bare, unpassivated amorphous InGaZnO4, surface Ga atom (bonded to 3 O, and to F of the adsorbate; 1.1 Å below the adsorbate-free surface's top heavy atom) beside intact adsorbed MoF6, coverage = 0.86/nm2; PBEsol ΔSCF on r2SCAN+rVV10 geometries (remark: its lab check passed, but had no case like this; one small patch, and a learned potential made the glass; partly dissociated, with a bond stretched by over 18%; a bond of the surface opens); EB(Ga 2p3/2) − EB(substrate Ga 2p3/2) 1.01 eV